Simulation summary

1. TiLiKRbOF5 in Imm2: SevenNet-l3i5 (machine-learned potential) (remark: without LO-TO splitting) top zone-centre optical mode 865 cm-1